Ba₂PbZr₃O₉ (C2) by DFT-PBEsol → volume 15 Å³/atom